Calculated properties

Crystal & Symmetry & Method & Result \\
\hline
cristobalite-like GeSe2 & I-42d & r2SCAN+rVV10 & Ge root mean square displacement (1D RMSD) at 0 K 0.043 Å; Se root mean square displacement (1D RMSD) at 0 K 0.048 Å \\
POF & P21 & r2SCAN+rVV10 & P root mean square displacement (1D RMSD) at 0 K 0.058 Å; O root mean square displacement (1D RMSD) at 0 K 0.070 Å; F root mean square displacement (1D RMSD) at 0 K 0.080 Å \\
monoclinic Cu$_{2}$ZnSnSe$_{3}$S & Cm & r2SCAN meta-GGA & Cu root mean square displacement (1D RMSD) at 0 K 0.054 Å; Zn root mean square displacement (1D RMSD) at 0 K 0.049 Å; Sn root mean square displacement (1D RMSD) at 0 K 0.039 Å; Se root mean square displacement (1D RMSD) at 0 K 0.043 Å; S root mean square displacement (1D RMSD) at 0 K 0.051 Å \\
Dy(HCO2)3 & R3m & r2SCAN meta-GGA & Dy root mean square displacement (1D RMSD) at 0 K 0.031 Å; H root mean square displacement (1D RMSD) at 0 K 0.145 Å; C root mean square displacement (1D RMSD) at 0 K 0.061 Å; O root mean square displacement (1D RMSD) at 0 K 0.063 Å \\
rhombohedral CaRuF$_{6}$ & R-3 & r2SCAN meta-GGA & Ca root mean square displacement (1D RMSD) at 0 K 0.054 Å; Ru root mean square displacement (1D RMSD) at 0 K 0.040 Å; F root mean square displacement (1D RMSD) at 0 K 0.073 Å \\
monoclinic Se$_{2}$S & P2$_{1}$ & r2SCAN+rVV10 & Se root mean square displacement (1D RMSD) at 0 K 0.051 Å; S root mean square displacement (1D RMSD) at 0 K 0.061 Å \\
ZnGa2SeS3 & P1 & r2SCAN meta-GGA & Zn root mean square displacement (1D RMSD) at 0 K 0.048 Å; Ga root mean square displacement (1D RMSD) at 0 K 0.043 Å; Se root mean square displacement (1D RMSD) at 0 K 0.042 Å; S root mean square displacement (1D RMSD) at 0 K 0.051 Å \\
monoclinic aminosuccinic acid & P2$_{1}$ & r2SCAN+rVV10 & C root mean square displacement (1D RMSD) at 0 K 0.061 Å; H root mean square displacement (1D RMSD) at 0 K 0.130 Å; O root mean square displacement (1D RMSD) at 0 K 0.075 Å; N root mean square displacement (1D RMSD) at 0 K 0.065 Å \\
rhombohedral PbBi$_{2}$CdO$_{6}$ & R3 & r2SCAN meta-GGA & Pb root mean square displacement (1D RMSD) at 0 K 0.030 Å; Bi root mean square displacement (1D RMSD) at 0 K 0.033 Å; Cd root mean square displacement (1D RMSD) at 0 K 0.038 Å; O root mean square displacement (1D RMSD) at 0 K 0.061 Å \\
monoclinic NaPb$_{2}$IO$_{6}$ & P2$_{1}$/c & r2SCAN meta-GGA & Na root mean square displacement (1D RMSD) at 0 K 0.062 Å; Pb root mean square displacement (1D RMSD) at 0 K 0.038 Å; I root mean square displacement (1D RMSD) at 0 K 0.031 Å; O root mean square displacement (1D RMSD) at 0 K 0.064 Å \\
SrGeS2 & Pm & r2SCAN meta-GGA & Sr root mean square displacement (1D RMSD) at 0 K 0.044 Å; Ge root mean square displacement (1D RMSD) at 0 K 0.047 Å; S root mean square displacement (1D RMSD) at 0 K 0.055 Å \\
triclinic ZnInGaSeS$_{3}$ & P1 & r2SCAN meta-GGA & Zn root mean square displacement (1D RMSD) at 0 K 0.049 Å; In root mean square displacement (1D RMSD) at 0 K 0.041 Å; Ga root mean square displacement (1D RMSD) at 0 K 0.045 Å; Se root mean square displacement (1D RMSD) at 0 K 0.044 Å; S root mean square displacement (1D RMSD) at 0 K 0.053 Å \\
BaAg2GeSeS3 & P1 & r2SCAN+rVV10 & Ag root mean square displacement (1D RMSD) at 0 K 0.055 Å; Ba root mean square displacement (1D RMSD) at 0 K 0.042 Å; Ge root mean square displacement (1D RMSD) at 0 K 0.042 Å; Se root mean square displacement (1D RMSD) at 0 K 0.045 Å; S root mean square displacement (1D RMSD) at 0 K 0.055 Å \\
orthorhombic Ag$_{2}$SnTe$_{3}$ & Cmc2$_{1}$ & r2SCAN+rVV10 & Ag root mean square displacement (1D RMSD) at 0 K 0.056 Å; Sn root mean square displacement (1D RMSD) at 0 K 0.043 Å; Te root mean square displacement (1D RMSD) at 0 K 0.045 Å \\
trigonal ZnInMoF$_{6}$ & P312 & r2SCAN+U & Zn root mean square displacement (1D RMSD) at 0 K 0.049 Å; In root mean square displacement (1D RMSD) at 0 K 0.056 Å; Mo root mean square displacement (1D RMSD) at 0 K 0.042 Å; F root mean square displacement (1D RMSD) at 0 K 0.071 Å \\
Cu2HgSnSeS3 & Cm & r2SCAN meta-GGA & Cu root mean square displacement (1D RMSD) at 0 K 0.055 Å; Hg root mean square displacement (1D RMSD) at 0 K 0.044 Å; Sn root mean square displacement (1D RMSD) at 0 K 0.039 Å; Se root mean square displacement (1D RMSD) at 0 K 0.043 Å; S root mean square displacement (1D RMSD) at 0 K 0.052 Å \\